Calculated properties

A dilute Li solute in Ni3Sn-type La3Al (space group P63/mmc) was studied in r²SCAN, where its enthalpy of solution of Li substituting for Al equals 0.47 eV, its ΔH_sol(Li on Al site) at saturation equals 0.47 eV and its relaxation volume of Li on the Al site equals 4.6 Å³.